Computed values

According to HSE06 hybrid DFT, interstitial C near the interface of SiO2 on the polar faces of 4H-SiC (2.2 Å into the amorphous SiO2 from interface 2, the C face, (000-1), of 4H-SiC against SiO2, bonded to 2 O + 1 Si at charge +2, bonded to 1 O + 2 Si at charge -2) (remark: one site in one model; includes a wider rearrangement of the stack; this method missed its lab check; includes rebonding) has a vertical transition level for charge -1 to 0 above the VBM of 4H-SiC of 1.19 eV, an E(q = 0, geometry of q = -1) − E(q = 0, relaxed geometry) of 1.85 eV and a mass-weighted distortion ΔQ (0/-1) of 8.7 amu^½ Å.